With r2SCAN meta-GGA, we obtain for Heusler SnPd2Er an electronic DOS at the Fermi energy of 0.43 per eV per atom.

Calculations on Sc2RuGa3 intermetallic in P63/mmc with r2SCAN meta-GGA yield an electronic DOS at the Fermi energy of 0.59 per eV per atom.

Calculations on Ir3PtGa4 intermetallic in P4/mmm with r2SCAN meta-GGA yield an electronic DOS at the Fermi energy of 0.22 per eV per atom.

Calculations on La3NiGa intermetallic in C2/m with r2SCAN meta-GGA yield an electronic DOS at the Fermi energy of 0.89 per eV per atom.

Calculations on tantalum vanadium carbide (TaVC2) in R-3m with r2SCAN meta-GGA yield an electronic DOS at the Fermi energy of 0.35 per eV per atom.

With r2SCAN meta-GGA, we obtain for molybdenum zinc silicide (Mo6ZnSi) in Pm-3 an electronic DOS at the Fermi energy of 0.40 per eV per atom.

With r2SCAN meta-GGA, we obtain for NiPd3Ga4 in R3 an electronic DOS at the Fermi energy of 0.28 per eV per atom.

With r2SCAN meta-GGA, we obtain for radium nickel cobalt sulfide (Ra2NiCoS4) in P4mm an electronic DOS at the Fermi energy of 0.17 per eV per atom.

With r2SCAN meta-GGA, we obtain for TiCrAl6 intermetallic in P4/mmm an electronic DOS at the Fermi energy of 0.30 per eV per atom.

Calculations on Ni3Rh2 in I4/mmm with r2SCAN meta-GGA yield an electronic DOS at the Fermi energy of 0.91 per eV per atom.

Calculations on Eu2Pt3Sn5 in Cmc21 with r2SCAN meta-GGA yield an electronic DOS at the Fermi energy of 0.48 per eV per atom.

Calculations on magnesium palladium antimonide (Mg5Pd6Sb) in Cmmm with r2SCAN meta-GGA yield an electronic DOS at the Fermi energy of 0.36 per eV per atom.

Calculations on Ag2BaSbAs in P4/nmm with r2SCAN+rVV10 yield an electronic DOS at the Fermi energy of 0.41 per eV per atom.

With r2SCAN meta-GGA, we obtain for AlBa2Te3O12 in R-3m an electronic DOS at the Fermi energy of 0.12 per eV per atom.

Calculations on La5FeZn2 in Pbam with r2SCAN meta-GGA yield an electronic DOS at the Fermi energy of 0.79 per eV per atom.

With r2SCAN meta-GGA, we obtain for GaSn5 in Cmmm an electronic DOS at the Fermi energy of 0.51 per eV per atom.